First-principles data

Compound, Symmetry, System, Theory, Computed minimum direct energy gap [eV]
AlAsGaP, R3m, cell parameters taken from InAlPAs, PBEsol, 0.543